First-principles data

Calculations on RuPSe (space group P21/c) (+1.5% biaxial strain in the (001) plane) with DFT-PBEsol yield a volume per atom of 16.4 Å³/atom.
With PET-OMat-S (machine-learned potential), we obtain for HfRuRhGa (space group F-43m) (+4.5% biaxial (001) strain at constant perpendicular cell length) a ΔE vs. the undeformed cell of 76.50 meV/atom and a mean in-plane normal stress in the tension-positive convention of 15.99 GPa.
With r²SCAN+D3(BJ), we obtain for SrBi2O4 (space group C2/m) an average bond length from Sr to its 7 closest atoms of 2.609 Å.
Calculations on CaMg2As2 (space group P-3m1) with DFT-PBEsol yield a Hill shear modulus of 38.08 GPa, an E_VRH of 92.30 GPa, a single-crystal elastic constant C11 of 107.7 GPa, a single-crystal elastic constant C12 of 35.68 GPa and a single-crystal elastic constant C13 of 27.34 GPa.